* α-quartz SiO2(10-10) with a vicinal silanol density of 7.6 nm⁻², band of the rock of CH3 bonded to Si (the highest in wavenumber of 3 such; 3 modes per cell) at the reacting site after the step O-H* + SiMe3(NMe2) → O-SiMe3* + HNMe2, cell area 1.3 nm²: HSE06-D3(BJ) (remark: not checked against measurements; the product may have lower forms) infrared intensity (per cell, field normal to the surface) 78 km/mol
* OH/H-terminated Si(100)-(2×1) (one of each per dimer, all OH on the same side of the dimer row), band of the Si-O stretch of OH bonded to Si (2 modes per cell) at the reacting site before the step O-H* + O-MoO2Cl* → (O)2MoO2* + HCl (earlier: MoO2Cl2 binds at O-H and loses Cl as HCl), cell area 1.2 nm²: r²SCAN+rVV10 (remark: not checked against measurements) infrared intensity (per cell, field normal to the surface) 39 km/mol
* Tm-doped monoclinic Hf0.5Zr0.5O2 (P21/c) with Tm on 12.5% of cation sites and charge-compensating vacancies on 3.12% of O sites, cell and ions relaxed to zero stress, single Hf14Zr14Tm4O62 SQS cell: r²SCAN+rVV10 (remark: not checked against measurements) energy relative to the polar Pca21 phase -15.6 meV per formula unit
* orthorhombic IrSi [No. 62], brittle cleavage parallel to the (100) crystallographic plane, MnP structure, setting with c > a > b, interlayer spacing 0.76 Å at the cut, Si termination on both surfaces: DFT-r2SCAN rigid separation energy (at a rigid opening of 0.15 Å) 0.201 J/m², rigid separation energy (at a rigid opening of 0.3 Å) 0.680 J/m², rigid separation energy (at a rigid opening of 0.45 Å) 1.297 J/m², rigid separation energy (at a rigid opening of 0.54 Å) 1.692 J/m², rigid separation energy (at a rigid opening of 0.6 Å) 1.957 J/m², rigid separation energy (at a rigid opening of 0.8 Å) 2.796 J/m²
* antipolar orthorhombic (Pbca) HfO2 with La on 6.25% of the cation sites and Nb on 6.25% of the cation sites, clamped to the polar phase's (001) plane at 0% biaxial strain, in its own lowest orientation, one quasi-random Hf28La2Nb2O64 cell: HSE06 on r²SCAN+rVV10 geometries (remark: not checked against measurements) energy relative to the polar Pca21 film -7.2 meV per formula unit
* cubic AlCo [No. 221], sheared along [11-1] on (123), cell otherwise free to relax: DFT-r2SCAN (remark: run without spin, though a magnetic state lies lower at the highest stress) distance between the Co-Co neighbours that the load stretches most (at 17.5% shear strain) 3.085 Å, distance between the Co-Co neighbours that the load stretches most (at 21% shear strain) 3.155 Å, distance between the Co-Co neighbours that the load stretches most (at 24.5% shear strain) 3.230 Å, distance between the Co-Co neighbours that the load stretches most (at 26.2% shear strain) 3.270 Å, distance between the Co-Co neighbours that the load stretches most (at 28% shear strain) 3.312 Å
* rock salt Al0.75Sc0.25N with Mg on 4.17% of the cation sites and Zr on 4.17% of the cation sites, stress-free, one quasi-random Al32Sc12Zr2Mg2N48 cell: r²SCAN+rVV10 effective coordination number of Zr 5.9, mean bond length of Zr 2.152 Å, effective coordination number of N 5.8, mean bond length of N 2.094 Å
* gas-phase dissociative ionization e⁻ + Co(CO)2(NO)(NMe3) → Co(CO)2(NMe3)⁺ + NO + 2 e⁻: PBE0-D3(BJ)//ωB97X-D3(BJ) (remark: not checked against measurements) thermochemical threshold energy at 0 K 7.72 eV